Calculated properties

copper dialuminide (No. 140), Al vacancy (V_{Al})
functional: RPBE
remark: the same calculation in r2SCAN missed its lab check on diffusion in compounds
migration barrier in the basal plane: 0.54 eV
basal-plane diffusion activation energy Q, E_f + E_m, stoichiometric composition at 300 °C: 1.68 eV
migration barrier along c: 0.54 eV
defect formation energy plus migration barrier along the c axis, stoichiometric crystal at 300 °C: 1.68 eV

hafnium mononitride (No. 225), Co interstitial migration
functional: PBEsol on r2SCAN geometries
remark: not checked against measurements
activation energy for migration in three dimensions: 0.19 eV
solution energy at the highest saddle point, relative to bulk Co: 6.73 eV
E_int − E_min, with E_int for the true interstitial and E_min for the lowest-energy form, on a host site: 0.00 eV
activation energy for migration as a true interstitial, with no stop on a host atom's site: 0.19 eV